DFT results

α-quartz SiO2 [P3221], interstitial O next to interstitial O, charge -1, spin 1/2, about C1 symmetry, nucleus: O with 1 O at 1.31 Å and 1 Si at 2.03 Å, part of the defect and with the most spin / HSE06 / principal ¹⁷O hyperfine value (smallest in size): 43.6 MHz / principal ¹⁷O hyperfine value (middle in size): 47.1 MHz / principal ¹⁷O hyperfine value (largest in size): -228 MHz / core-polarization part of the isotropic ¹⁷O hyperfine coupling: 75.2 MHz